Computed values

* the reaction Ir(cod)Cp(g) + 5/4 CH3CH(CH3)OH(g) → Ir(s) + 13/8 cod(g) + 5/4 CH3C(CH2)OH(g), cod: 1,5-cyclooctadiene: RPBE//rev-vdW-DF2 (remark: this method missed its lab check, putting depositions too far uphill) electronic reaction energy 0.34 eV, reaction free energy with each gas at 1 bar (200 °C) -0.29 eV, reaction free energy with each gas at 1 bar (300 °C) -0.42 eV, reaction free energy with each gas at 1 bar (400 °C) -0.55 eV
* the reaction 1/2 [RhCl3]2(g) + 4 AlI3(g) → RhAl(s) + 3 AlClI2(g) + 3 I2(g): RPBE//rev-vdW-DF2 (remark: this method missed its lab check, putting depositions too far uphill) electronic reaction energy -1.01 eV, reaction free energy with each gas at 1 bar (200 °C) -1.84 eV, reaction free energy with each gas at 1 bar (300 °C) -2.00 eV, reaction free energy with each gas at 1 bar (400 °C) -2.16 eV
* reaction RhCl(PF3)2(g) + 1/4 CH3OH(g) + 1/8 O2(g) → Rh(s) + 2 PF3(g) + 1/4 CO2(g) + HCl(g): optB88-vdW//rev-vdW-DF2 (remark: this method missed its lab check, putting depositions too far uphill) electronic reaction energy -0.48 eV, reaction free energy with each gas at 1 bar (200 °C) -1.90 eV, reaction free energy with each gas at 1 bar (300 °C) -2.16 eV, reaction free energy with each gas at 1 bar (400 °C) -2.41 eV
* the reaction Ni(iPr-dad)2(g) + 4 SiH2I2(g) → NiSi2(s) + iPr-dad(g) + 2 SiI4(g) + CH3CHCH2(g) + CH2CCH2(g) + 2 HCN(g) + 6 H2(g), iPr-dad: 1,4-diisopropyl-1,4-diazabutadiene: r²SCAN+rVV10//rev-vdW-DF2 (remark: this method missed its lab check, putting depositions too far uphill) electronic reaction energy 5.73 eV, reaction free energy with each gas at 1 bar (200 °C) -0.53 eV, reaction free energy with each gas at 1 bar (300 °C) -1.64 eV, reaction free energy with each gas at 1 bar (400 °C) -2.75 eV
* the reaction 2 Mo(s) + NH3(g) → Mo2N(s) + 3/2 H2(g): optB88-vdW//rev-vdW-DF2 (remark: not checked against measurements) electronic reaction energy -0.35 eV, reaction free energy with each gas at 1 bar (200 °C) -0.84 eV, reaction free energy with each gas at 1 bar (300 °C) -0.88 eV, reaction free energy with each gas at 1 bar (400 °C) -0.92 eV
* reaction Co(iPr-dad)2(g) + SiH3N(CH3)2(g) → CoSi(s) + 2 CH3CH(CH3)NCCHNC(CH3)CH3(g) + CH3NCH2(g) + 4 H2(g), iPr-dad: 1,4-diisopropyl-1,4-diazabutadiene: r²SCAN+rVV10//rev-vdW-DF2 (remark: this method missed its lab check, putting depositions too far uphill) electronic reaction energy 4.76 eV, reaction free energy with each gas at 1 bar (200 °C) 0.43 eV, reaction free energy with each gas at 1 bar (300 °C) -0.31 eV, reaction free energy with each gas at 1 bar (400 °C) -1.06 eV
* reaction 2 Ru(acac)2(CO)2(g) + 8 H2(g) + 3 SiH4(g) → Ru2Si3(s) + 10 C2H4(g) + 4 CO(g) + 8 H2O(g), acac: acetylacetonate: rev-vdW-DF2 (remark: this method missed its lab check, putting depositions too far uphill) electronic reaction energy 2.13 eV, reaction free energy with each gas at 1 bar (200 °C) -4.32 eV, reaction free energy with each gas at 1 bar (300 °C) -5.91 eV, reaction free energy with each gas at 1 bar (400 °C) -7.45 eV
* net deposition reaction TaF5 (g) + 13⁄4 SiH3N(CH3)2 (g) -> TaSi2 (s) + 5⁄4 SiF4 (g) + 13⁄4 CH3NCH2 (g) + 13⁄2 H2 (g): r²SCAN+rVV10//rev-vdW-DF2 (remark: this method missed its lab check, putting depositions too far uphill) electronic reaction energy 2.21 eV, reaction free energy with each gas at 1 bar (200 °C) -2.20 eV, reaction free energy with each gas at 1 bar (300 °C) -2.96 eV, reaction free energy with each gas at 1 bar (400 °C) -3.74 eV
* reaction MoOCl4(g) + 3/2 N2H4(g) → Mo(s) + 3/2 N2(g) + 4 HCl(g) + H2O(g): optB88-vdW//rev-vdW-DF2 (remark: this method missed its lab check, putting depositions too far uphill) electronic reaction energy 0.65 eV, reaction free energy with each gas at 1 bar (200 °C) -2.50 eV, reaction free energy with each gas at 1 bar (300 °C) -3.04 eV, reaction free energy with each gas at 1 bar (400 °C) -3.59 eV
* reaction IrCp(CO)2(g) + 2 Al(C2H5)3(g) → IrAl(s) + AlCp(g) + 3 C2H4(g) + 3 C2H6(g) + 2 CO(g): optB88-vdW//rev-vdW-DF2 (remark: this method missed its lab check, putting depositions too far uphill) electronic reaction energy 0.52 eV, reaction free energy with each gas at 1 bar (200 °C) -3.40 eV, reaction free energy with each gas at 1 bar (300 °C) -4.15 eV, reaction free energy with each gas at 1 bar (400 °C) -4.88 eV
* the reaction TiCpCl3(g) + 3 Al(CH3)3(g) + 9/2 H2(g) → TiAl(s) + AlCp(g) + AlCl3(g) + 9 CH4(g): rev-vdW-DF2 (remark: this method missed its lab check, putting depositions too far uphill) electronic reaction energy -4.28 eV, reaction free energy with each gas at 1 bar (200 °C) -4.34 eV, reaction free energy with each gas at 1 bar (300 °C) -4.49 eV, reaction free energy with each gas at 1 bar (400 °C) -4.61 eV
* reaction Rh(C2H4)2Cp(g) + 3/2 SiH2Cl2(g) → RhSi(s) + CpH(g) + 1/2 SiCl2(g) + 2 C2H4(g) + 2 HCl(g): rev-vdW-DF2 (remark: this method missed its lab check, putting depositions too far uphill) electronic reaction energy 0.80 eV, reaction free energy with each gas at 1 bar (200 °C) -1.37 eV, reaction free energy with each gas at 1 bar (300 °C) -1.80 eV, reaction free energy with each gas at 1 bar (400 °C) -2.22 eV
* reaction Ti(N(CH3)2)3Cp(g) + 3/2 [AlI3]2(g) + 11/2 H2(g) → Al3Ti(s) + 3 CH3NCH2(g) + 5/2 C2H4(g) + 9 HI(g): rev-vdW-DF2 (remark: this method missed its lab check, putting depositions too far uphill) electronic reaction energy 13.89 eV, reaction free energy with each gas at 1 bar (200 °C) 8.36 eV, reaction free energy with each gas at 1 bar (300 °C) 7.31 eV, reaction free energy with each gas at 1 bar (400 °C) 6.28 eV
* reaction 5/3 CuAl2(s) + AlH(CH3)2(g) → 2/3 Al4C3(s) + 5/3 CuAl(s) + 7/2 H2(g): RPBE//rev-vdW-DF2 (remark: this method missed its lab check, putting depositions too far uphill) electronic reaction energy 0.45 eV, reaction free energy with each gas at 1 bar (200 °C) -0.90 eV, reaction free energy with each gas at 1 bar (300 °C) -1.07 eV, reaction free energy with each gas at 1 bar (400 °C) -1.25 eV
* the reaction 4 RuAl(s) + Ru(acac)2(CO)2(g) → 2 Al2O3(s) + 5 Ru(s) + 17/2 C(s) + 7/2 CH4(g), acac: acetylacetonate: r²SCAN+rVV10//rev-vdW-DF2 (remark: this method missed its lab check, putting depositions too far uphill) electronic reaction energy -19.54 eV, reaction free energy with each gas at 1 bar (200 °C) -20.08 eV, reaction free energy with each gas at 1 bar (300 °C) -20.14 eV, reaction free energy with each gas at 1 bar (400 °C) -20.18 eV
* reaction Ti(CH3)2Cp2(g) + 2 SiH3N(CH3)2(g) → TiSi2(s) + 2 CH3NCH2(g) + 6 C2H4(g): RPBE//rev-vdW-DF2 (remark: this method missed its lab check, putting depositions too far uphill) electronic reaction energy 2.04 eV, reaction free energy with each gas at 1 bar (200 °C) -1.72 eV, reaction free energy with each gas at 1 bar (300 °C) -2.49 eV, reaction free energy with each gas at 1 bar (400 °C) -3.26 eV
* reaction 23 TiAl(s) + AlH3(N(CH3)3)(g) → 12 TiAl2(s) + Ti2N(s) + 6 TiH2(s) + 3 TiC(s): RPBE//rev-vdW-DF2 (remark: this method missed its lab check, putting depositions too far uphill) electronic reaction energy -11.06 eV, reaction free energy with each gas at 1 bar (200 °C) -9.85 eV, reaction free energy with each gas at 1 bar (300 °C) -9.45 eV, reaction free energy with each gas at 1 bar (400 °C) -9.08 eV
* reaction 1/4 CoSi(s) + SiHCl3(g) → 1/4 CoSi2(s) + 3/4 SiCl4(g) + 1/2 H2(g): r²SCAN+rVV10//rev-vdW-DF2 (remark: not checked against measurements) electronic reaction energy -0.06 eV, reaction free energy with each gas at 1 bar (200 °C) -0.13 eV, reaction free energy with each gas at 1 bar (300 °C) -0.14 eV, reaction free energy with each gas at 1 bar (400 °C) -0.16 eV
* the reaction MoO2Br2(g) + 5 SiH4(g) → MoSi2(s) + SiBr2(g) + 2 SiO(g) + 10 H2(g): r²SCAN+rVV10//rev-vdW-DF2 (remark: this method missed its lab check, putting depositions too far uphill) electronic reaction energy 2.19 eV, reaction free energy with each gas at 1 bar (200 °C) -2.07 eV, reaction free energy with each gas at 1 bar (300 °C) -2.87 eV, reaction free energy with each gas at 1 bar (400 °C) -3.70 eV
* reaction Ru(acac)2(CO)2(g) + 2 O3(g) → Ru(s) + 12 CO(g) + 7 H2(g), acac: acetylacetonate: RPBE//rev-vdW-DF2 (remark: this method missed its lab check, putting depositions too far uphill) electronic reaction energy -0.96 eV, reaction free energy with each gas at 1 bar (200 °C) -14.05 eV, reaction free energy with each gas at 1 bar (300 °C) -16.35 eV, reaction free energy with each gas at 1 bar (400 °C) -18.65 eV
* reaction 2 CoAl(s) + Co(CH2CHCH2)(CO)3(g) → Al2O3(s) + 3 Co(s) + 19/4 C(s) + 5/4 CH4(g): r²SCAN+rVV10//rev-vdW-DF2 (remark: this method missed its lab check, putting depositions too far uphill) electronic reaction energy -12.17 eV, reaction free energy with each gas at 1 bar (200 °C) -11.46 eV, reaction free energy with each gas at 1 bar (300 °C) -11.31 eV, reaction free energy with each gas at 1 bar (400 °C) -11.15 eV
* reaction 5 Ni(tmeda)Cl2(g) + 3 AlI3(g) → Ni5Al3(s) + 4 tmeda(g) + 2 C2H2(g) + 2 HCN(g) + 9/2 I2(g) + 10 HCl(g), tmeda: tetramethylethylenediamine: rev-vdW-DF2 (remark: this method missed its lab check, putting depositions too far uphill) electronic reaction energy 16.59 eV, reaction free energy with each gas at 1 bar (200 °C) 4.09 eV, reaction free energy with each gas at 1 bar (300 °C) 1.89 eV, reaction free energy with each gas at 1 bar (400 °C) -0.32 eV
* reaction Co(CO)4(g) → Co(s) + 2 C(s) + 2 CO2(g): r²SCAN+rVV10//rev-vdW-DF2 (remark: this method missed its lab check, putting depositions too far uphill) electronic reaction energy -2.86 eV, reaction free energy with each gas at 1 bar (200 °C) -2.93 eV, reaction free energy with each gas at 1 bar (300 °C) -2.95 eV, reaction free energy with each gas at 1 bar (400 °C) -2.97 eV
* reaction 3 Ir(C2H4)2Cp(g) + 10 SiH3Cl(g) → Ir3Si5(s) + 3 CpH(g) + 5 SiCl2(g) + 6 C2H4(g) + 27/2 H2(g): r²SCAN+rVV10//rev-vdW-DF2 (remark: this method missed its lab check, putting depositions too far uphill) electronic reaction energy 2.34 eV, reaction free energy with each gas at 1 bar (200 °C) -7.44 eV, reaction free energy with each gas at 1 bar (300 °C) -9.30 eV, reaction free energy with each gas at 1 bar (400 °C) -11.16 eV